DFT-r2SCAN gives YSc4Ag5 (space group P4/mmm) a shortest Sc–Ag bond length of 2.92 angstrom and a shortest Y–Ag bond length of 3.15 angstrom.
r2SCAN+rVV10 predicts that SnPb5Cl12 (space group #12) has a shortest Sn–Cl bond length of 2.87 angstrom and a shortest Pb–Cl bond length of 2.91 angstrom.
DFT-r2SCAN gives Nb2AuB2 (space group Cmmm) a B–B nearest-neighbor distance of 1.72 angstrom, a shortest Nb–B bond length of 2.37 angstrom and a shortest Au–B bond length of 2.79 angstrom.
r2SCAN+rVV10 gives C14H10CuN6O4 (space group Cc) a shortest N–H bond length of 1.04 angstrom, a shortest C–H bond length of 1.08 angstrom, a shortest C–O bond length of 1.25 angstrom, a N–N nearest-neighbor distance of 1.31 angstrom, a shortest C–N bond length of 1.36 angstrom and a shortest Cu–N bond length of 1.98 angstrom.
DFT-r2SCAN gives LaFe2B6 (space group Immm) a B–B nearest-neighbor distance of 1.75 angstrom, a shortest Fe–B bond length of 2.12 angstrom and a shortest La–B bond length of 2.83 angstrom.
DFT-r2SCAN gives ZnIrCa6 (space group #38) a shortest Ca–Ir bond length of 2.88 angstrom and a shortest Ca–Zn bond length of 3.11 angstrom.
DFT-r2SCAN gives GaPtHf (space group #189) a shortest Pt–Ga bond length of 2.59 angstrom and a shortest Hf–Pt bond length of 2.81 angstrom.
DFT-r2SCAN predicts that Zr2ScK3S6 (space group #12) has a shortest Sc–S bond length of 2.62 angstrom, a shortest Zr–S bond length of 2.62 angstrom and a shortest K–S bond length of 3.11 angstrom.
DFT-r2SCAN gives Tl3PdRh2Y2Gd (space group #38) a shortest Pd–Tl bond length of 2.80 angstrom, a shortest Rh–Tl bond length of 2.86 angstrom, a shortest Gd–Rh bond length of 2.98 angstrom and a shortest Y–Rh bond length of 3.04 angstrom.
DFT-r2SCAN predicts that AmNaGeO4 (space group #62) has a shortest Ge–O bond length of 1.74 angstrom, a shortest Am–O bond length of 2.26 angstrom and a shortest Na–O bond length of 2.41 angstrom.
DFT-r2SCAN gives In8Pd6Mg (space group #148) a shortest Pd–In bond length of 2.74 angstrom and a shortest Mg–Pd bond length of 2.75 angstrom.
r2SCAN+rVV10 gives LiClF (space group #2) a shortest Li–F bond length of 1.88 angstrom and a Cl–Cl nearest-neighbor distance of 2.01 angstrom.
DFT-r2SCAN gives AgHf2Mg (space group #99) a shortest Mg–Ag bond length of 2.84 angstrom, a shortest Hf–Ag bond length of 3.00 angstrom and a Hf–Hf nearest-neighbor distance of 3.05 angstrom.
DFT-r2SCAN gives Ir2Nd2O7 pyrochlore a shortest Ir–O bond length of 2.02 angstrom and a shortest Nd–O bond length of 2.25 angstrom.
DFT-r2SCAN gives ZnRu2Sc8 (space group #44) a shortest Sc–Ru bond length of 2.55 angstrom and a shortest Sc–Zn bond length of 2.66 angstrom.
DFT-r2SCAN predicts that Zn2Ag5Sr5 (space group #12) has a shortest Ag–Zn bond length of 2.66 angstrom, an Ag–Ag nearest-neighbor distance of 2.98 angstrom, a shortest Sr–Ag bond length of 3.26 angstrom and a shortest Sr–Zn bond length of 3.28 angstrom.